- Ti4Ni5Zn (P4/mmm): r2SCAN bulk modulus B0 172 GPa